Crystal	Space group	Functional	Remark	Magnetic moment [μB per atom]
ThTaN3	Pnma	r2SCAN	-	0.00
Zn3Ru	I4/mmm	r2SCAN	-	0.00
Sn3CaTe4	Pm-3m	optB86b-vdW	-	0.00
CoGaGe2	Cmcm	r2SCAN	-	0.00
AlRhGd	Pnma	r2SCAN	the magnetic order is undecided	0.00
La6Sn3O2	I4/mmm	r2SCAN	-	0.00
X2-YSO	C2/c	r2SCAN	-	0.00
CoCu2GdBa2O7	Pmmm	r2SCAN+U	-	0.00
zinc silicate-I	-	r2SCAN	-	0.00
Hf2B3	Cmcm	r2SCAN+rVV10	-	0.00
CdSn2As2	I41/amd	r2SCAN+rVV10	-	0.00
Al8Mn2Li	Pbam	r2SCAN	-	0.37
Au2BaS2	I41/amd	r2SCAN	-	0.00
In2Zn3Te6	R3	r2SCAN+rVV10	-	0.00
ReTeSe	P-1	r2SCAN	-	0.00
MnIn8(PF6)7F6	P1	r2SCAN	the magnetic order is undecided	0.03
Rh6BaSi4	P-6m2	r2SCAN	-	0.00
Sn2Mn6LaGe4	P6/mmm	r2SCAN	the magnetic order is undecided	0.00
V3BiSr2O11	P-1	r2SCAN+U	-	0.00
SrNd2Se4	I-42d	r2SCAN+rVV10	4f moments left out	0.00
Li3Mg5PbBi3	R3m	r2SCAN	-	0.00
CaCrO3	Pnma	r2SCAN+U	-	0.00
TiTaTc2	Fm-3m	r2SCAN	-	0.00
Y4Rh9Si5	R-3m	r2SCAN	-	0.00
InSc2Se4	C2/m	r2SCAN	-	0.00
ZnAg2SiTe4	I-4	r2SCAN+rVV10	-	0.00
Zn16Si8O31Te	P1	r2SCANh	-	0.00
BiPd2Th2	P4/mbm	r2SCAN	-	0.00
V2MnAg2BaO8	P-3	HSE06+D3	the magnetic order is undecided	0.36
Co2MnNb	Fm-3m	r2SCAN	-	1.51
CoLaN3	C2/m	r2SCAN+rVV10	-	0.00
PdSbO4	P21/c	r2SCAN	-	0.00